Computed values

wurtzite AlN [P63mc], Ga on Al's site next to a vacancy of Al, charge 0, spin 3/2, about Cs symmetry, nucleus: N with 3 Al at 1.86 to 1.88 Å, with the most spin, mean of 2 alike / hybrid DFT (HSE06) / p-projected spin magnetization within the atom's PAW sphere: 0.454 electrons
reaction Ni(CH2CHCH2)(Cp)* → Ni(CH2CHCH)(Cp)* + H* on Ni/Si-terminated NiSi(111) precovered with 2.6 H per nm², supercell area of 1.16 nm² / harmonic transition-state theory on optB88-vdW//rev-vdW-DF2 (remark: the same calculation in rev-vdW-DF2 missed its lab check on clean surfaces' barriers; the layer rearranges into a higher form than its reference, and a lower one may exist; the surface itself rearranges; may be too fast, as any rise to the separated fragments isn't counted) / log10 of the forward rate constant in s⁻¹ at 200 °C: 0.3 / log10 of the forward rate constant in s⁻¹ at 300 °C: 2.5 / log10 of the forward rate constant in s⁻¹ at 400 °C: 4.0